Computed values

According to r²SCAN, GaRhZr [Pnma] has a ρλ figure of merit along the worst transport axis of 26.2 ×10⁻¹⁶ Ω m². At the r²SCAN+rVV10 level, Cs2ErGdTe4 [P-3m1] (remark: 4f levels left out) shows a theoretical Eg^dir of 1.59 eV.